When Fe2MgO3 [C2/m] (external pressure of 1.5 GPa) is calculated with DFT-r2SCAN (remark: not the ground state), the longest distance from Fe to its first shell of neighbours is 2.155 Å and the change in volume is -0.842 %.

We ran DFT-r2SCAN on marcasite-type FeSe2 (external pressure of 4 GPa) and found that its longest distance from Fe to its first shell of neighbours is 2.355 Å and its change in volume is -2.917 %.

We ran DFT-r2SCAN on AlFe [Imma] (external pressure of 2 GPa) and found that its longest distance from Fe to its first shell of neighbours is 3.122 Å and its change in volume is -1.413 %.

We ran DFT-HSE06 on FeRbSe2 [C2/c] (ε_biax = +1.6% in the (010) plane) and found that its longest distance from Fe to its first shell of neighbours is 2.392 Å and its strain normal to the (010) plane is -1.022 %.